monoclinic Ca₄HfO₈Pt (P2/m); MACE-MPA-0 (machine-learned potential); enthalpy of formation -2.78 eV per atom
orthorhombic AlHf₆InP₂ (Amm2); MACE-MPA-0 (machine-learned potential); shear modulus (VRH average) 42.17 GPa; Young's modulus (Voigt–Reuss–Hill average) 112.2 GPa; frequency of the highest optical mode at Γ in the computed cell 379.3 cm^-1; energy of mixing ΔE_mix (reference states: Hf₃AlP and Hf₃InP, both in space group Cmcm) -1.620 meV per atom; polycrystalline Poisson's ratio ν (Hill average) 0.330; aggregate compressional wave velocity V_P 3.977 km s⁻¹
L12 Fe3Ni (Pm-3m), (111) surface, 6.0 Å film; WC (remark: doubtful: it includes the strain energy of another functional's geometry); surface formation energy 2.59 J m⁻²
monoclinic Al₅As₃GaP₃ (Pm), neutral v_As center (site 1 of 3), 24-atom supercell; r²SCAN; maximum site-projected spin moment 0.079 μ_B
Hf5Zn2Ga (I4/mmm); r²SCAN; density of states N(E) averaged over approximately E_F ± 0.4 eV 0.764 states/eV per atom
Pb4Cd2S3Se3 (C2/m), (010) surface, 12.4 Å film; LDA; valence band maximum below the vacuum level 4.79 eV
BiSbSSeTe (Pm); HSE06+D3; mass density 6.413 g/cm3; mean nearest-neighbour (NN) spacing 2.764 Å; unit-cell parameter a 7.136 Å; b 4.106 Å; cell parameter along the c axis 10.41 Å; angle between the a and c axes of the conventional cell 104.9 °
cubic HfMoZnZr (F-43m); PBEsol; frequency of the lowest Γ-point optical mode (negative values denote imaginary frequencies) 147.9 cm^-1
tetragonal CoFe₂NSn (P4/mmm); PBEsol+DMFT; highest long-lived on-site d-electron moment in the paramagnetic (PM) phase 1.360 μ_B; instantaneous d-shell moment (maximum over sites) 2.116 μ_B
PdAsO4 (I41md), (110) surface, 4.6 Å film; HSEsol; density of states N(E) averaged over approximately E_F ± 0.2 eV 0.339 states/eV per atom
Mo2Te2SeS, sheet; sX-LDA (remark: doubtful: it includes the strain energy of another functional's geometry); mixing energy relative to isostructural Mo₂SeS₃ and Mo₂Te₃Se sheets -0.698 meV per atom
orthorhombic Al₃Ga₂N₅ (Imm2), Sn_Al center (site 2 of 2), 1/15 substitution; optB86b-vdW (remark: doubtful: it includes the strain energy of another functional's geometry); substitution energy 5.19 eV